Simulation summary

Within r²SCAN+U, MgIn11W12O48 (Amm2) (remark: the magnetic order is undecided) is found to have a magnetic moment of 0.01 μB per atom. Within hybrid DFT (HSE06), K3CrO8 (I-42m) (remark: the magnetic order is undecided) is found to have a magnetic moment of 0.08 μB per atom. K3SmSb2O6 (P-3m1) was studied in DFT (r2SCAN) (remark: 4f moments left out), where its magnetic moment equals 0.00 μB per atom. Within r²SCAN+rVV10, PdSbTe (P2_13) is found to have a magnetic moment of 0.00 μB per atom. Within DFT (PBEsol), B2 CoGa (Pm-3m) is found to have a magnetic moment of 0.00 μB per atom. GaTlTe2 (I4/mcm) was studied in hybrid DFT (HSE06), where its magnetic moment equals 0.00 μB per atom. Ta2Ba2O7 (Cmcm) was studied in r²SCAN+rVV10, where its magnetic moment equals 0.00 μB per atom. Within DFT (r2SCAN), W3Ta2N6 (P6_3/mcm) is found to have a magnetic moment of 0.00 μB per atom.